{"compound": "Mn2SnF6", "space_group": "P-31m", "system": "(11-20) surface, 11.1 Å film", "method": "PET-OMat-S (machine-learned potential)", "surface energy [J/m2]": 0.3}
{"compound": "(100)-oriented InTi3N surface", "space_group": "C2/m", "system": "8.9 Å thin film", "method": "r2SCAN+SOC", "surface energy [J/m2]": 1.7}
{"compound": "(11-20)-oriented Al2GaNi4Y surface", "space_group": "R-3m", "system": "4.0 Å thin film", "method": "DFT-r2SCAN", "surface energy [J/m2]": 1.7}
{"compound": "(110)-oriented Cu4As surface", "space_group": "I4/m", "system": "8.2 Å thin film", "method": "DFT-r2SCAN", "surface energy [J/m2]": 0.1}
{"compound": "(110)-oriented Pt5TiMg4 surface", "space_group": "P4/mmm", "system": "4.1 Å thin film", "method": "DFT-HSE06", "remark": "doubtful: it includes the strain energy of another functional's geometry", "surface energy [J/m2]": 1.5}
{"compound": "(11-20)-oriented CuUGe surface", "space_group": "P-6m2", "system": "10.2 Å thin film", "method": "DFT (LDA)", "surface energy [J/m2]": 1.9}
{"compound": "(010)-oriented AlInTe3 surface", "space_group": "Cc", "system": "12.9 Å thin film", "method": "DFT-HSE06", "surface energy [J/m2]": 0.3}
{"compound": "(100)-oriented NiCo3Mn4 surface", "space_group": "I4/mmm", "system": "8.0 Å thin film", "method": "DFT-PBEsol", "surface energy [J/m2]": 2.6}
{"compound": "Cd2HgS2Te", "space_group": "I-4m2", "system": "(100) surface, 10.8 Å film", "method": "DFT-HSE06", "surface energy [J/m2]": 0.2}
{"compound": "Mg6In2Ga", "space_group": "P-62m", "system": "(10-10) surface, 6.9 Å film", "method": "PET-OMat-S (machine-learned potential)", "surface energy [J/m2]": 0.6}
{"compound": "(001)-oriented La4CaTe5 surface", "space_group": "I4/mmm", "system": "16.0 Å thin film", "method": "DFT-r2SCAN", "surface energy [J/m2]": 0.4}
{"compound": "(111)-oriented SnRa2 surface", "space_group": "Fm-3m", "system": "9.8 Å thin film", "method": "HSEsol", "remark": "doubtful: it includes the strain energy of another functional's geometry", "surface energy [J/m2]": 0.3}